Computed values

According to r²SCAN, the (101) face of Sc$_{2}$MgIr$_{2}$Sb$_{2}$ (space group I$\bar{4}$2d) has a specific surface energy of 1.17 J m⁻².
At the r²SCAN level, the (101) surface of Mg2HgCdS4 (space group P-42m) shows a specific surface energy of 0.51 J m⁻².
At the r²SCAN+rVV10 level, the (001) face of Sn$_{17}$Te$_{7}$S$_{24}$Cl$_{20}$ (space group P1) shows a specific surface energy of 0.14 J m⁻².
According to r²SCAN, the (111) face of NiCu$_{3}$ (space group Pm$\bar{3}$m) (NSP calculation) has a specific surface energy of 1.73 J m⁻².
At the r²SCAN level, the (311) surface of Zr3TiPt2N (space group Fd-3m) shows a specific surface energy of 2.28 J m⁻².
According to r²SCAN, the (320) face of MgBeTe$_{2}$ (space group Pna2$_{1}$) has a specific surface energy of 0.34 J m⁻².
According to r²SCAN, the (101) face of YTa$_{2}$O$_{5}$N (space group Pna2$_{1}$) has a specific surface energy of 1.54 J m⁻².
At the r²SCAN level, the (112) face of Ga$_{2}$Te (space group P4$_{2}$/ncm) (remark: may be polar) shows a specific surface energy of 0.54 J m⁻².
According to r²SCAN, the (103) face of Ti$_{3}$Mo (space group Immm) has a specific surface energy of 2.13 J m⁻².
According to r²SCAN, the (10$\bar{1}$0) face of Pd$_{2}$In$_{2}$Ga (space group P$\bar{3}$m1) has a specific surface energy of 1.05 J m⁻².
At the r²SCAN level, the (110) face of Li$_{2}$BaW$_{2}$O$_{8}$ (space group P2$_{1}$/c) shows a specific surface energy of 0.44 J m⁻².
According to LDA, the (103) face of BaPt$_{2}$B$_{2}$ (space group I4/mmm) has a specific surface energy of 1.02 J m⁻².